Simulation summary

Task: estimate the r2SCAN result for Ag8AuPd2 in C2/m.
Answer: shortest Pd–Ag bond length 2.82 Å, d_NN(Ag–Ag) 2.84 Å and shortest Ag–Au bond length 2.88 Å

Task: estimate the r2SCAN result for Co5Mn2Ti in I4/mmm.
Answer: calculated bandgap energy 0.00 eV

Task: estimate the r2SCAN result for Sr3Zn4 in Cmcm.
Answer: product of resistivity and electron mean free path along the least favourable axis 61.7 ×10⁻¹⁶ Ω m²

Task: estimate the r2SCAN+rVV10 result for K2NiS4V in Fddd.
Answer: atomic volume 23.7 A^3/atom